First-principles data

compound & symmetry & method & electrical resistivity at 300 K [uOhm cm] & experiment \\
\hline
ordered Ba0.5Sr0.5Cu & P-6m2, hexagonal & r²SCAN & 28.9 & - \\
Ni3ZnGaGe & P-6m2, hexagonal & PBEsol & 7.6 & - \\
BaNi2P2 & I4/mmm, tetragonal & PBEsol & 29.1 & - \\
Th3Si5H & P-62m & r²SCAN & 91.9 & - \\
V2ZnC & R-3m, rhombohedral & PBEsol & 36.1 & - \\
YbCoGa5 & P4/mmm, tetragonal & PBEsol & 12.7 & - \\
CrB-type yttrium monosilicide & - & PBEsol & 22.8 & resistivity = 51 μΩ cm (293 K) \\
Zr2SiAsSe2 & P-4m2, tetragonal & r²SCAN & 35.5 & - \\
Ti3SnC2 & R3m, rhombohedral & PBEsol & 10.8 & - \\
WAl5 & P6322, hexagonal & PBEsol & 11.2 & - \\
BaCo2Ga9 & P6/mmm, hexagonal & PBEsol & 21.7 & - \\
NiBe4Ge & F-43m, cubic & r²SCAN & 34.5 & - \\